At the PBEsol level, monoclinic TaVMoO8 in Cm, monoclinic (-2.25% (010) biaxial strain) shows an energy relative to the unstrained cell of 15.57 meV/atom and a mean in-plane stress, positive in tension of -8.333 GPa. According to CHGNet 0.3.0 (machine-learned potential), orthorhombic NiGe in Pnma (+0.8% uniaxial strain along [100]) has an energy relative to the unstrained cell of 0.175 meV/atom and a uniaxial stress, positive in tension of 0.460 GPa. According to PBEsol, monoclinic SrGa2As2 in P2_1/c, monoclinic (biaxially strained by -3% in the (001) plane, cell otherwise fixed) has an energy relative to the unstrained cell of 12.64 meV/atom and a mean in-plane stress, positive in tension of -2.888 GPa. At the MACE-MPA-0+D3(BJ) (machine-learned potential) level, shcherbinaite (V2O5) (-3.6% (001) biaxial strain) shows an energy relative to the unstrained cell of 22.83 meV/atom and a mean in-plane stress, positive in tension of -7.459 GPa. At the EAM (force field) level, trigonal FePtNi4 in P3m1, trigonal (+0.5% (0001) biaxial strain) shows an energy relative to the unstrained cell of 0.582 meV/atom and a mean in-plane stress, positive in tension of 1.587 GPa. According to CHGNet 0.3.0 (machine-learned potential), orthorhombic AuCuSn2 in Pnnm, orthorhombic (+2% [001] uniaxial strain, lateral dimensions fixed) has an energy relative to the unstrained cell of 1.986 meV/atom and a uniaxial stress, positive in tension of 1.408 GPa. At the PBE level, Ga4Al2P3Sb3 in P-4m2 (+2.4% uniaxial strain along [110], other dimensions held) shows an energy relative to the unstrained cell of 3.964 meV/atom and a uniaxial stress, positive in tension of 2.196 GPa. According to MEAM (force field), MnCo in P4/mmm (-2% biaxial strain in the (110) plane) has an energy relative to the unstrained cell of 5.737 meV/atom and a mean in-plane stress, positive in tension of -4.159 GPa. At the GFN1-xTB (tight binding) level, tetragonal Si2C3 in I-4m2, tetragonal ([110]–[001] shear strain: +1.8%) shows an energy relative to the unstrained cell of 2.005 meV/atom and a shear stress of 3.556 GPa. According to r2SCAN, tetragonal ordered Si0.5Ge0.5O2 in I4_1md, tetragonal (+2% [001] uniaxial strain, lateral dimensions fixed) has an energy relative to the unstrained cell of 6.901 meV/atom and a uniaxial stress, positive in tension of 12.63 GPa. According to MACE-MPA-0 (machine-learned potential), B2 NiAl in Pm-3m (-1% biaxial strain in the (001) plane) has an energy relative to the unstrained cell of 1.110 meV/atom and a mean in-plane stress, positive in tension of -1.428 GPa. At the SevenNet-0 (machine-learned potential) level, monoclinic BaTi2O5 in C2/m, monoclinic (+3% (001) biaxial strain) shows an energy relative to the unstrained cell of 15.09 meV/atom and a mean in-plane stress, positive in tension of 6.029 GPa.